First-principles data

DFT-HSE06 predicts that the triclinic TeSO5 (0 1 0) surface (space group P-1) (terminated by half a plane of O over half a plane of O, half a plane of O and O, from the bulk band edges) has an E_vac − E_VBM of 9.28 eV. DFT-HSE06 predicts that the triclinic C18H10CuN4O4 (0 1 -1) surface (space group P-1) (terminated by H (out of CuCONH) over CH, CH (out of C2H), C (out of C2H), N, C, CuCON (out of CuCONH) and C, from the bulk band edges) has an E_vac − E_VBM of 6.53 eV. DFT-r2SCAN predicts that the monoclinic Zn2Te3O8 (1 1 1) surface (space group C2/c) (terminated by Te over ZnO3, from the bulk band edges) has an E_vac − E_VBM of 6.48 eV. r2SCAN+rVV10 predicts that the monoclinic CsOH·3H2O (1 0 0) surface (space group P21/c) (terminated by 2 H over 2 O, from the bulk band edges) has an E_vac − E_VBM of 6.24 eV. DFT-r2SCAN gives the monoclinic MnOF2 (1 0 0) surface (space group P21/c) (terminated by half a plane of O over half a plane of O and F, from the bulk band edges) an E_vac − E_VBM of 6.24 eV. DFT-HSE06 gives the tetragonal Cu2InGaSe4 (1 0 1) surface (space group I-4) (terminated by Cu over Se, from the bulk band edges) an E_vac − E_VBM of 5.60 eV. DFT-HSE06 gives the (01-15) surface of SnGe7Te8 (space group R3m) (ending in 4 Te over 3 Ge, from the bulk band edges) an E_vac − E_VBM of 4.49 eV. DFT-HSE06 gives the (1 0 0) surface plane of monoclinic Cs3U2O6(PO4) (space group C2/c) (terminated by O over O, O and CsUP, from the bulk band edges) an E_vac − E_VBM of 6.82 eV.